First-principles data

orthorhombic zirconium iron silicide ZrFeSi [Pnma, orthorhombic]; r2SCAN meta-GGA; magnetization M 0.67 μB/atom